Computed values

According to r2SCAN, Fe3Ni3B2(10-3) (No. 4) has a vacuum work function of 4.86 eV.

At the r2SCAN level, neutral Va_S in κ-Hf9Mo4S (S-rich) shows a formation energy of 3.71 eV.

At the PBEsol level, Ag16Ga8Al7SbTe32 (No. 82) shows a volume per atom of 30.2 Å^3/atom.

According to r2SCAN+rVV10, CsGaP(013) (No. 71) has a vacuum work function of 2.96 eV.

According to HSE06, CaGa2Si2O8 (No. 15) has a calculated minimum direct energy gap of 5.84 eV.

At the RPBE level, the (10-11) surface of LuNi4B (P6/mmm) (no spin) shows a γ_surf of 1.82 J m⁻².

According to r2SCAN, HfCu2(110) (No. 139) has a γ_surf of 1.61 J m⁻².

At the r2SCAN level, Ce3Ni2Sn7 (No. 65) shows a D_calc of 7.84 g cm⁻³, an energy relative to competing phases of -8 meV per atom, an atomization energy per atom of 4.28 eV/atom and a N(EF) of 0.42 per eV per atom.

At the the study of doping limits (r2SCAN, against HSE06's band edges) level, ScAl3N4 (No. 38) shows an EC − EF at the n-type doping limit of -1.02 eV, a p-type Fermi level limit above Ev of 0.95 eV and a larger of the n-type and p-type doping limits of 0.95 eV.

At the r2SCAN level, alumotantite (aluminum orthotantalate) shows a shear modulus G of 143 GPa and an elastic modulus of 363 GPa.

According to HSE06, dirubidium carbonate (Rb2CO3) (No. 14) has a calculated electronic band gap of 5.60 eV.

According to r2SCAN, Tm3Mg3ZnGa2 (P-62m) has a D_calc of 6.72 g cm⁻³, an energy relative to competing phases of -25 meV per atom and a N(EF) of 0.36 per eV per atom.